First-principles data

MgTaNbO6 (P-421m), neutral Nb-on-Ta antisite, 36-atom cell, from the pure elements | r2SCAN+rVV10 (remark: doubtful: it includes the strain energy of another functional's geometry) | formation energy E_f 0.67 eV
O6 Sc1 Sr2 V1 (I4/m), neutral Sc-on-Sr antisite defect (Sc_Sr), pure-element reservoirs, 30-atom supercell | GGA-PBE | formation energy E_f -0.46 eV
In3 O6 Sc1 (R3), neutral In monovacancy (V_In) (site 1 of 3), pure-element reservoirs, 30-atom supercell | LDA (remark: doubtful: it includes the strain energy of another functional's geometry) | formation energy E_f 8.85 eV
Ag1 Au1 Cd4 Li2 (R3m), neutral Li-on-Ag antisite defect (Li_Ag), pure-element reservoirs, 32-atom supercell | GGA-PBE | formation energy E_f -0.70 eV
Li5 P3 Ti1 (P-1), neutral Li-on-Ti antisite defect (Li_Ti), pure-element reservoirs, 36-atom supercell | GGA-PBE (remark: doubtful: it includes the strain energy of another functional's geometry) | formation energy E_f 3.40 eV
C1 Ge1 Pb1 Si1 (R3m), neutral Si monovacancy (V_Si), pure-element reservoirs, 28-atom supercell | LDA (remark: doubtful: it includes the strain energy of another functional's geometry) | formation energy E_f 1.36 eV
silicon dioxide (SiO2) (P2_13), neutral O monovacancy (V_O) (site 2 of 2), supercell of 24 atoms, under silicon-rich conditions | GGA-PBEsol (remark: doubtful: it includes the strain energy of another functional's geometry) | formation energy E_f 0.88 eV
Cr1 Ga1 O3 (R32), neutral F interstitial defect (F_i), pure-element reservoirs, 40-atom supercell | GGA-PBE (remark: doubtful: it includes the strain energy of another functional's geometry) | formation energy E_f 0.57 eV
gahnite (zinc aluminate), neutral Li interstitial defect (Li_i), pure-element reservoirs, 28-atom supercell | GGA-PBEsol | formation energy E_f 2.76 eV
In1 N3 Sc1 Y1 (P3m1), neutral Sc-on-In antisite defect (Sc_In), pure-element reservoirs, 24-atom supercell | SevenNet-0 (machine-learned potential) | formation energy E_f -4.59 eV
Bi3 Sb1 Te6 (Cm), neutral native Te interstitial (Te_i), pure-element reservoirs, 30-atom supercell | PET-MAD-S 1.6+D3(BJ) (machine-learned potential) | formation energy E_f 1.51 eV
As1 Ga2 N1 (P3m1), neutral N monovacancy (V_N), pure-element reservoirs, 36-atom supercell | PET-OMat-S (machine-learned potential) (remark: doubtful: a label or description may not fit the structure that was computed) | formation energy E_f 0.55 eV
VTa2NbC4 (Pmm2), neutral Nb-on-C antisite (site 4 of 4), 32-atom cell, from the pure elements | r²SCAN | formation energy E_f 4.99 eV
tantala (Ta2O5) (Pbam), neutral O monovacancy (V_O) (site 2 of 3), supercell of 28 atoms, under oxygen-rich conditions | GGA-PBEsol (remark: doubtful: it includes the strain energy of another functional's geometry) | formation energy E_f 6.26 eV
nickel(II) oxide (NiO) (Fm-3m), neutral Ni monovacancy (V_Ni), supercell of 32 atoms, under oxygen-rich conditions | GGA-PBEsol (remark: doubtful) | formation energy E_f -2.86 eV
Pt3 S2 Se4 (R3), neutral S monovacancy (V_S) (site 2 of 2), pure-element reservoirs, 36-atom supercell | PBE+D3(BJ) | formation energy E_f 1.88 eV